ordered Cd$_{0.6}$Hg$_{0.4}$S in R3m, #160, uniaxial strain ε = -1% along [0001]
functional: PBEsol
theoretical minimum direct energy gap: 0.161 eV

SrAl2Si2O8 in P-3, on the lattice of BaAl2Si2O8
functional: HSE06
theoretical minimum direct energy gap: 6.521 eV

ordered PbSnSeS$_{0.5}$Te$_{0.5}$ in Pmmm, #47
functional: mBEEF
mean atomic volume: 28.9 A^3/atom

BeCd$_{3}$Te$_{4}$ in I-42m, #121
functional: HSE06
theoretical E$_{gap}$: 1.99 eV